Simulation summary

RPBE + transition-state theory with r²SCAN vibrations run on hexagonal VSi₂ [P6₂22], Si excess of 0.2 at.% (remark: the same calculation in r2SCAN missed its lab check on diffusion in compounds; leaves out a mechanism that could be faster; a lower path may exist) finished: Arrhenius activation energy at 300 °C of the net-transport (not tracer) diffusivity of V (in the basal plane) = 4.30 eV, log10 of the net-transport (not tracer) diffusivity of V in cm²/s at 100 °C (in the basal plane) = -61.4, log10 of the net-transport (not tracer) diffusivity of V in cm²/s at 300 °C (in the basal plane) = -41.4, log10 of the net-transport (not tracer) diffusivity of V in cm²/s at 400 °C (in the basal plane) = -35.7